- Li2BaPa2O7 in I4/mmm: r²SCAN shifted to the HSE06 gap zero-frequency electronic refractive index 1.93, high-frequency dielectric constant 3.71, n at 589 nm 1.96, zero-frequency electronic birefringence Δn(0) 0.047, birefringence Δn at 589 nm 0.049, Abbe's number 38
- C32H30Cl4N4O4 in P-1: r²SCAN+rVV10 shifted to the HSE06 gap zero-frequency electronic refractive index 1.72, high-frequency dielectric constant 2.97, n at 589 nm 1.76, zero-frequency electronic birefringence Δn(0) 0.168, birefringence Δn at 589 nm 0.187, Abbe's number 28